First-principles data

BiInSe2 [R3m] was studied in r2SCAN, where its calculated smallest direct gap equals 0.734 eV.